{"compound": "Sc2TeSe2", "space_group": "Immm", "system": "interstitial H", "method": "r2SCAN+rVV10 with HSE06 band edges", "transition level above valence band (+1/-1) [eV]": 1.01, "transition level below conduction band (+1/-1) [eV]": 0.32}
{"compound": "Sc3AgN", "space_group": "I4/mcm", "system": "(001) surface, ending in ScAg over Sc2N", "method": "r2SCAN meta-GGA", "work function [eV]": 3.1}
{"compound": "CaIn₂HfO₆ (calcium indium hafnium oxide)", "space_group": "#146", "system": "(10-14) surface plane, O termination above 2 O and, on the other side, O termination above O and O", "method": "r2SCAN meta-GGA", "mean surface energy [J/m²]": 1.24, "filled surface states above valence top [eV]": 0.90, "mean tensile surface stress averaged over directions [N/m]": 1.1}
{"compound": "PdGeO₄", "space_group": "#12", "system": "point defect V_Pd", "method": "HSE06 hybrid DFT", "transition level above valence band (+1/0) [eV]": 1.29, "transition level below conduction band (+1/0) [eV]": 1.82, "transition level above valence band (0/-2) [eV]": 2.53, "transition level below conduction band (0/-2) [eV]": 0.58}
{"compound": "dioxomolybdenum(VI) nitrate (MoO₂(NO₃)₂)", "space_group": "#14", "system": "(001) surface plane, O termination above N", "method": "r2SCAN+rVV10", "surface energy [J/m²]": 0.1}
{"compound": "BN", "system": "In migration by the interstitial mechanism, zinc-blende, charge +3", "method": "HSE06 hybrid DFT", "remark": "In r2SCAN a form with the displaced host atom further from the guest, or the host further rearranged, lies up to 0.3 eV below the lowest compact form; this method missed its lab check", "migration barrier (in all three dimensions) [eV]": 4.92}
{"compound": "zinc blende indium monophosphide", "system": "Zn_In-O_P pair", "method": "HSE06 hybrid DFT", "net spin moment (charge 0) [μB]": 0}
{"compound": "beta-copper(II) orthovanadate", "system": "point defect Vac_Cu×, 2a position, fractional coordinates 0, 0, 0, copper-rich environment", "method": "r2SCAN meta-GGA", "unrelaxed formation energy [eV]": 4.08, "change of net moment [μB]": 3}
{"compound": "Fe-Pt compound Fe₃Pt", "space_group": "#225", "system": "(110) surface plane, Fe₃Pt termination above Fe₃Pt", "method": "r2SCAN meta-GGA", "tensile surface stress averaged over directions [N/m]": 2.7}
{"compound": "CaB₄S₇", "space_group": "#31", "system": "point defect Sᵢ", "method": "r2SCAN with HSE06 band edges", "zero phonon line (electron capture at charge +1) [eV]": 2.60, "relaxation energy (electron capture at charge +1) [eV]": 0.56, "mean phonon energy (electron capture at charge +1) [meV]": 46, "lower bound on the Huang Rhys factor (electron capture at charge +1)": 12.3, "classical barrier to nonradiative capture (electron capture at charge +1) [eV]": 1.84, "emission peak if radiative (electron capture at charge +1) [eV]": 2.04}
{"compound": "tricopper silicide (Cu₃Si)", "space_group": "#221", "system": "(110) surface plane, a half-occupied layer of Cu termination above CuSi", "method": "r2SCAN meta-GGA", "work function [eV]": 4.5}
{"compound": "low quartz (silicon(IV) oxide)", "system": "Fᵢ-Mg_Si pair", "method": "HSE06 hybrid DFT", "remark": "Mg_Si–F_i(+1) can rearrange into a lower defect; the host may rearrange around Mg_Si–F_i(+1); Mg_Si–F_i can rearrange into a lower defect; the host may rearrange around Mg_Si(+1); a lower state of Mg_Si(+1) may be missing; F_i can rearrange into a lower defect", "binding energy (positive if they attract) (Mg_Si(+1) + F_i(0) → Mg_Si–F_i(+1)) [eV]": 1.62}
{"compound": "WAl2", "space_group": "P6422", "system": "(0001) surface, ending in WAl2 over WAl2", "method": "r2SCAN meta-GGA", "work function [eV]": 4.4}
{"compound": "SrLa2RhO6", "space_group": "P21/c", "system": "(001) surface, ending in O over 2 La, from the bulk band edges", "method": "r2SCAN meta-GGA", "electron affinity [eV]": 2.7}
{"compound": "YBi15O24", "space_group": "Pm", "method": "r2SCAN meta-GGA", "energy above hull [meV/atom]": 34, "cohesive energy [eV/atom]": 4.08, "density [g/cm³]": 8.78, "formation energy with spin-orbit coupling [eV/atom]": -1.256}
{"compound": "Fr₂ZrW₃O₁₂ (francium zirconium tungsten oxide)", "space_group": "#5", "method": "r2SCAN+U", "nearest neighbours (W–O) [Å]": 1.80, "nearest neighbours (Zr–O) [Å]": 2.08, "nearest neighbours (Fr–O) [Å]": 3.17}